Calculated properties

| Crystal | Symmetry | Theory | Energy of formation [eV per atom] |
|---|---|---|---|
| cubic Cu₆YO₈ | Fm3̄m, cubic | r²SCAN+U | -1.26 |